Calculated properties

compound & case & method & mean r(Pt–Cl) [Å] & mean r(Pt–C) [Å] & smallest intermolecular O–C separation [Å] & closest intermolecular Cl···Cl contact [Å] & smallest intermolecular Cl–C separation [Å] & closest intermolecular Pt···Pt contact [Å] \\
\hline
solid Pt2(CO)2Cl4 & molecular crystal, space group P42/m, 2 formula units per primitive cell & rev-vdW-DF2 & 2.343 & 1.827 & 3.21 & 3.65 & 3.68 & 3.69 \\